When a C atom (in a molecule with no bond to the surface; bonded to 3 F and C) of intact adsorbed CF3COOH on α-cristobalite SiO2(101) with 4.9 single silanols per nm² (coverage 0.61 per nm²) is calculated with r2SCAN ΔSCF on r2SCAN+rVV10 geometries (remark: not checked against measurements), the C 1s core-level shift (CLS) from the line of C with bonds to 3 F and to C in gas-phase CF3COOH is -0.50 eV, the C 1s chemical shift in the initial-state approximation, referenced to carbon bonded to 3 F and one C in the free CF3COOH molecule is 0.24 eV and the final-state contribution to the C 1s core-level shift relative to C bonded to 3 F and C in gas-phase CF3COOH is -0.74 eV.